formula, system, functional, remark, mean H-O ICOHP (added H bonded to 1 O) [eV], mean H-O bond order ICOBI (added H bonded to 1 O)
initially clean Cu2O(111) with 0.8 adsorbed HBr molecules per nm², 1.24 nm² supercell, r2SCAN+rVV10, "a rebuilt layer, which a real surface needn't reach; from a provisional projection; its electronic state is in doubt", -9.34, 0.80